{"compound": "amorphous In-Zn-O with In:Zn = 1:3", "system": "Zn atom (neighbours O at 1.97, 1.98 and 2.00 Å; H at 1.61 Å; nearest metal Zn at 2.82 Å; 1.61 Å from the defect) at an O vacancy holding one H (charge +1; as H on metal; the missing O was bonded to 1 In and 3 Zn; nearest metals Zn at 1.7 Å, Zn at 2.2 Å, In at 2.2 Å, Zn at 2.5 Å and Zn at 3.2 Å)", "method": "r²SCAN", "remark": "such values missed their lab check; a learned potential made the glass", "⁶⁷Zn quadrupole coupling constant (C_Q) [MHz]": 20.4, "asymmetry parameter η of the electric field gradient tensor": 0.52}
{"compound": "amorphous In-Zn-O with In:Zn = 1:1", "system": "Zn atom (bonded to 4 O; 3.53 Å from the defect) at an O vacancy holding one H (charge +1; as H on metal; the missing O was bonded to 1 In and 2 Zn; nearest metals Zn at 1.8 Å, Zn at 1.9 Å, In at 2.4 Å, In at 3.4 Å and Zn at 3.5 Å)", "method": "r²SCAN", "remark": "such values missed their lab check; a learned potential made the glass", "⁶⁷Zn quadrupole coupling constant (C_Q) [MHz]": 11.6, "asymmetry parameter η of the electric field gradient tensor": 0.84}
{"compound": "amorphous Ga-Zn-O with Ga:Zn = 1:5", "system": "Zn atom (bonded to 4 O; 2.67 Å from the defect) at interstitial H (charge +1; as a hydroxyl; nearest metals Zn at 2.5 Å, Zn at 2.6 Å, Zn at 2.6 Å, Zn at 2.7 Å and Zn at 2.7 Å)", "method": "LAK on r²SCAN geometries", "remark": "such values missed their lab check; a learned potential made the glass; includes a lasting rearrangement of the glass", "⁶⁷Zn quadrupole coupling constant (C_Q) [MHz]": 26.4}
{"compound": "amorphous In-Zn-O with In:Zn = 1:5", "system": "Zn atom (with a share of the trapped electrons; neighbours O at 2.01, 2.01 and 2.04 Å; nearest metal Zn at 2.60 Å; 1.99 Å from the defect) at an O vacancy (charge 0; the missing O was bonded to 1 In and 3 Zn; nearest metals Zn at 1.7 Å, Zn at 1.9 Å, Zn at 2.0 Å, In at 2.6 Å and Zn at 3.1 Å)", "method": "r²SCAN", "remark": "such values missed their lab check; a learned potential made the glass; it may ionize in a larger cell", "⁶⁷Zn quadrupole coupling constant (C_Q) [MHz]": 11.8, "asymmetry parameter η of the electric field gradient tensor": 0.38}
{"compound": "amorphous In-Ga-Zn-O (In:Ga:Zn = 3:1:1)", "system": "Zn atom (bonded to 5 O; 2.41 Å from the defect) at interstitial H (charge +1; as a hydroxyl; nearest metals Ga at 2.4 Å, Zn at 2.4 Å, Zn at 2.7 Å, In at 3.0 Å and In at 3.2 Å)", "method": "LAK on r²SCAN geometries", "remark": "such values missed their lab check; a learned potential made the glass", "⁶⁷Zn quadrupole coupling constant (C_Q) [MHz]": 10.7}
{"compound": "amorphous In-Ga-Zn oxide (In:Ga:Zn = 1:1:2)", "system": "Zn atom (bonded to 5 O; to 4 O without the defect; 4.00 Å from the defect) at an O vacancy with one H 3.1 Å away (charge -1; as H on metal; the missing O was bonded to 1 In, 1 Ga and 2 Zn; the metals nearest to the vacant site are In at 1.7 Å, In at 2.1 Å, Zn at 2.2 Å, Ga at 2.7 Å and Zn at 3.2 Å)", "method": "HSE06 on r²SCAN geometries", "remark": "such values missed their lab check; a learned potential made the glass; metals trap two of the electrons, and in HSE06 such forms are almost never as stable as charge +1; includes a lasting rearrangement of the glass", "⁶⁷Zn quadrupole coupling constant (C_Q) [MHz]": 34.0}
{"compound": "amorphous In-Ga-Zn-O (In:Ga:Zn = 1:3:2)", "system": "Zn atom (bonded to 4 O; 3.78 Å from the defect) at an O vacancy holding one H (charge -1; as H on metal; the missing O was bonded to 2 In, 1 Ga and 1 Zn; nearest metals Ga at 2.1 Å, In at 2.2 Å, Zn at 2.2 Å, In at 2.4 Å and Zn at 3.2 Å)", "method": "LAK on r²SCAN geometries", "remark": "such values missed their lab check; a learned potential made the glass; it may ionize in a larger cell; metals trap two of the electrons, and in HSE06 such forms are almost never as stable as charge +1; the sign means little, as η is near 1", "⁶⁷Zn quadrupole coupling constant (C_Q) [MHz]": -22.1}
{"compound": "amorphous Ga-Zn-O with Ga:Zn = 1:2", "system": "Zn atom (bonded to 4 O; 3.52 Å from the defect) at interstitial H (charge +1; as a hydroxyl; nearest metals Ga at 2.5 Å, Zn at 2.5 Å, Zn at 2.8 Å, Ga at 3.0 Å and Zn at 3.3 Å)", "method": "LAK on r²SCAN geometries", "remark": "such values missed their lab check; a learned potential made the glass; includes a lasting rearrangement of the glass", "⁶⁷Zn quadrupole coupling constant (C_Q) [MHz]": 34.2}
{"compound": "amorphous In-Ga-Zn-O (In:Ga:Zn = 2:1:2)", "system": "Zn atom (bonded to 4 O at 1.88 to 2.03 Å), quenched, defect-free, sample ID 7", "method": "r²SCAN", "remark": "such values missed their lab check; a learned potential made the glass", "⁶⁷Zn quadrupole coupling constant (C_Q) [MHz]": 18.6, "asymmetry parameter η of the electric field gradient tensor": 0.34}
{"compound": "amorphous In-Ga-Zn-O (In:Ga:Zn = 1:1:4)", "system": "Zn atom (bonded to 4 O at 1.91 to 2.09 Å), quenched, defect-free, sample ID 5", "method": "HSE06 on r²SCAN geometries", "remark": "such values missed their lab check; a learned potential made the glass", "⁶⁷Zn quadrupole coupling constant (C_Q) [MHz]": 46.8}
{"compound": "amorphous Ga-Zn oxide (Ga:Zn = 1:1)", "system": "Zn atom (bonded to 4 O; 2.40 Å from the defect) at interstitial H (charge -1; as H on metal; nearest metals Zn at 1.6 Å, Ga at 1.8 Å, Zn at 2.4 Å, Ga at 3.0 Å and Zn at 3.1 Å)", "method": "LAK on r²SCAN geometries", "remark": "such values missed their lab check; a learned potential made the glass; usually not the lowest form at this charge", "⁶⁷Zn quadrupole coupling constant (C_Q) [MHz]": 32.7}
{"compound": "amorphous In-Ga-Zn-O (In:Ga:Zn = 2:1:3)", "system": "Zn atom (bonded to 5 O; 2.41 Å from the defect) at interstitial H (charge -1; as a hydroxyl; nearest metals Zn at 2.3 Å, Zn at 2.4 Å, Ga at 2.7 Å, Zn at 2.9 Å and Ga at 3.0 Å)", "method": "LAK on r²SCAN geometries", "remark": "such values missed their lab check; a learned potential made the glass; it may ionize in a larger cell; metals trap two of the electrons, and in HSE06 such forms are almost never as stable as charge +1", "⁶⁷Zn quadrupole coupling constant (C_Q) [MHz]": 24.5}
{"compound": "amorphous In-Ga-Zn-O (In:Ga:Zn = 2:3:1)", "system": "Zn atom (bonded to 4 O at 1.88 to 2.03 Å), quenched, defect-free, sample ID 7", "method": "HSE06 on r²SCAN geometries", "remark": "such values missed their lab check; a learned potential made the glass", "⁶⁷Zn quadrupole coupling constant (C_Q) [MHz]": -22.1}
{"compound": "amorphous In-Ga-Zn-O (In:Ga:Zn = 1:3:6)", "system": "Zn atom (bonded to 4 O; 3.60 Å from the defect) at an O vacancy holding one H (charge -1; as H on metal; the missing O was bonded to 4 Zn; nearest metals Zn at 1.6 Å, Zn at 1.8 Å, Zn at 1.8 Å, Zn at 2.3 Å and Zn at 3.1 Å)", "method": "HSE06 on r²SCAN geometries", "remark": "such values missed their lab check; a learned potential made the glass; metals trap two of the electrons, and in HSE06 such forms are almost never as stable as charge +1; the sign means little, as η is near 1", "⁶⁷Zn quadrupole coupling constant (C_Q) [MHz]": -28.3}
{"compound": "amorphous In-Zn oxide (In:Zn = 1:2)", "system": "Zn atom (neighbours O at 1.94, 1.97 and 2.02 Å; H at 1.68 Å; nearest metal Zn at 2.94 Å; 1.68 Å from the defect) at an O vacancy holding one H (charge +1; as H on metal; the missing O was bonded to 2 In and 2 Zn; nearest metals Zn at 1.9 Å, In at 2.3 Å, Zn at 2.6 Å, In at 2.7 Å and Zn at 3.1 Å)", "method": "HSE06 on r²SCAN geometries", "remark": "such values missed their lab check; a learned potential made the glass", "⁶⁷Zn quadrupole coupling constant (C_Q) [MHz]": -15.6, "asymmetry parameter η of the electric field gradient tensor": 0.78}
{"compound": "amorphous Ga-Zn oxide (Ga:Zn = 2:1)", "system": "Zn atom (bonded to 4 O; 1.76 Å from the defect) at an O vacancy (charge +2; the missing O was bonded to 2 Ga and 1 Zn; nearest metals Zn at 1.8 Å, Ga at 2.1 Å, Ga at 2.6 Å, Zn at 3.0 Å and Ga at 3.3 Å)", "method": "HSE06 on r²SCAN geometries", "remark": "such values missed their lab check; a learned potential made the glass; the sign means little, as η is near 1", "⁶⁷Zn quadrupole coupling constant (C_Q) [MHz]": 12.3}
{"compound": "amorphous In-Zn oxide (In:Zn = 2:1)", "system": "Zn atom (bonded to 5 O at 1.86 to 2.39 Å), defect-free, quenched sample 7", "method": "HSE06 on r²SCAN geometries", "remark": "such values missed their lab check; a learned potential made the glass", "⁶⁷Zn quadrupole coupling constant (C_Q) [MHz]": -32.2}
{"compound": "amorphous In-Ga-Zn-O (In:Ga:Zn = 1:2:1)", "system": "Zn atom (bonded to 5 O; to 4 O without the defect; 2.99 Å from the defect) at an O vacancy (charge +2; the missing O was bonded to 2 In and 1 Ga; nearest metals Ga at 2.4 Å, In at 2.4 Å, In at 2.4 Å, Zn at 3.0 Å and In at 3.6 Å)", "method": "LAK on r²SCAN geometries", "remark": "such values missed their lab check; a learned potential made the glass", "⁶⁷Zn quadrupole coupling constant (C_Q) [MHz]": -22.1}
{"compound": "amorphous In-Ga-Zn-O (In:Ga:Zn = 5:1:6)", "system": "Zn atom (bonded to 4 O; 3.24 Å from the defect) at an O vacancy (charge +2; the missing O was bonded to 2 In and 1 Ga; nearest metals Ga at 1.8 Å, In at 2.4 Å, In at 2.6 Å, Zn at 3.2 Å and In at 3.5 Å)", "method": "LAK on r²SCAN geometries", "remark": "such values missed their lab check; a learned potential made the glass", "⁶⁷Zn quadrupole coupling constant (C_Q) [MHz]": 30.2}
{"compound": "amorphous InGaZnO4 (cooled at 3 K/ps)", "system": "Zn atom (bonded to 4 O; 2.81 Å from the defect) at an O vacancy (charge +2; the missing O was bonded to 1 Ga and 2 Zn; nearest metals Zn at 2.2 Å, Ga at 2.7 Å, Zn at 2.8 Å, Zn at 3.0 Å and Ga at 3.5 Å)", "method": "HSE06 on r²SCAN geometries", "remark": "such values missed their lab check; a learned potential made the glass; includes a lasting rearrangement of the glass", "⁶⁷Zn quadrupole coupling constant (C_Q) [MHz]": -12.5}
{"compound": "amorphous Ga-Zn-O with Ga:Zn = 5:1", "system": "Zn atom (bonded to 4 O at 1.92 to 2.20 Å), quenched, defect-free, sample ID 4", "method": "HSE06 on r²SCAN geometries", "remark": "such values missed their lab check; a learned potential made the glass", "⁶⁷Zn quadrupole coupling constant (C_Q) [MHz]": 45.5}
{"compound": "amorphous In-Ga-Zn-O (In:Ga:Zn = 5:1:3)", "system": "Zn atom (bonded to 3 O; to 4 O without the defect; 1.47 Å from the defect) at an O vacancy (charge 0; the missing O was bonded to 2 In and 2 Zn; nearest metals Zn at 1.5 Å, In at 1.9 Å, In at 2.0 Å, Zn at 2.9 Å and Zn at 3.5 Å)", "method": "HSE06 on r²SCAN geometries", "remark": "such values missed their lab check; a learned potential made the glass; the structure isn't a minimum in HSE06", "⁶⁷Zn quadrupole coupling constant (C_Q) [MHz]": -14.9}